## Hg2Cd3Te5 (R3m), +1% biaxial strain in the (11-20) plane
BLYP+D3(BJ) results
atomic volume: 35.4 Å³ per atom